DFT results

Rb2PdSSe (Cmc21), (100) surface, 7.4 Å film by MS-PBEl → electron affinity (EA) 1.7 eV
Co₃FeY₂ (P6₃/mmc), (101̄0)-oriented surface, d_slab = 4.4 Å by optPBE-vdW → WF 3.1 eV
FeS₄V₄ (I4/m) by PBEsol → enthalpy of formation -1.0 eV per atom
AlGa₃Ni₈Sc₂Ti₂ (Cm) by SevenNet-0 (machine-learned potential) → enthalpy of formation -0.6 eV per atom
B19 PdTi, (100)-oriented surface, d_slab = 11.3 Å by HSE12s → calculated band gap Eg 0.0 eV
AlAs₄BGa₂ (R3m), (112̄0)-oriented surface, d_slab = 7.7 Å by HSE06 → calculated band gap Eg 1.5 eV
Br₄HgTl₂ (C2/m), (100)-oriented surface, d_slab = 11.8 Å by PBEsol → ionization energy 5.9 eV
O₅Ta₂ (Cmmm), Y_Ta, 1-in-8 replacement by AM05 (remark: doubtful: it includes the strain energy of another functional's geometry) → energy of substitution 2.8 eV
chalcopyrite ZnSnAs2 (I-42d), Ti substituting for Sn, 25% Ti by r2SCAN → calculated maximum gap around the Fermi energy 0.726 eV, calculated electronic gap between occupied and empty levels 0.726 eV [experiment: undoped ZnSnAs2 (I-42d): band gap = 0.7 eV]
BNi₆Sc₂ (Fm3̄m), (111)-oriented surface, d_slab = 8.6 Å by LDA → electronic density of states near the Fermi level (within about 0.2 eV) 0.377 states/eV per atom
Ge₂MgRu₂ (I4/mmm), (100)-oriented surface, d_slab = 4.2 Å by r2SCAN (remark: doubtful) → electronic density of states near the Fermi level (within about 0.2 eV) 1.058 states/eV per atom
PdSc₆Si₂ (P31m), Bi_Si, 1-in-6 replacement by optB88-vdW (remark: doubtful: the cells may differ in a second way, such as a distortion that only some of them made, so their differences needn't come from the stated change) → electronic density of states near the Fermi level (within about 0.4 eV) 1.234 states/eV per atom